When orthorhombic V2Cs2Br5Cl (Amm2) is calculated with r²SCAN (remark: not the ground state; doubtful), the mh* (harmonic average over directions) is 2.988 mₑ.

We ran PBEsol+D3(BJ) on tetragonal ZnNa2GeTe4 (I-4) and found that its mh* (harmonic average over directions) is 0.366 mₑ.

When In2Sc2AlN5 (R3m) is calculated with PBEsol, the mh* (harmonic average over directions) is 0.562 mₑ.

We ran r2SCAN+D3(BJ) on monoclinic GaAgP2Se6 (C2) and found that its mh* (harmonic average over directions) is 0.646 mₑ and its frequency of the highest optical mode at Γ in the computed cell is 467.3 cm-1.

We ran r²SCAN on CaZnO2 (Cmcm) and found that its mh* (harmonic average over directions) is 1.245 mₑ.

When tetragonal ZnNa2SiTe4 (I-4) is calculated with PBEsol, the mh* (harmonic average over directions) is 0.389 mₑ, the elastic tensor component C11 is 46.25 GPa, the elastic tensor component C12 is 21.32 GPa, the elastic tensor component C13 is 20.47 GPa and the elastic tensor component C33 is 17.99 GPa.

When monoclinic AlFrS2 (C2/c) is calculated with HSE06 (remark: doubtful), the mh* (harmonic average over directions) is 2.000 mₑ.

We ran PBEsol on B4NPAs2 (P-4m2) (remark: doubtful: the gap is so narrow that the bands may be inverted) and found that its mh* (harmonic average over directions) is 0.275 mₑ.

We ran r2SCAN+D3(BJ) on monoclinic Po3TeSe8 (C2) and found that its mh* (harmonic average over directions) is 0.273 mₑ, its frequency of the highest optical mode at Γ in the computed cell is 209.5 cm-1 and its enthalpy of mixing ΔH_mix from the C2 end members TeSe2 and PoSe2 is 4.886 meV/atom.

We ran PBEsol on monoclinic ZnSrBaO2Br2 (Cm) (remark: doubtful) and found that its mh* (harmonic average over directions) is 2.129 mₑ.

When SrCaW2O8 (I-4) is calculated with r²SCAN (remark: doubtful), the mh* (harmonic average over directions) is 2.336 mₑ.

When cubic AlAgCsFrCl6 (F-43m) is calculated with r²SCAN (remark: doubtful), the mh* (harmonic average over directions) is 1.341 mₑ.